{"compound": "NaScH2P2O8", "space_group": "Cc", "system": "(010) surface plane, terminated by HO over 2 O, O, H, half a layer of P, PO, O and HO, from the bulk band edges", "method": "HSE", "conduction band minimum below the vacuum level [eV]": 1.55}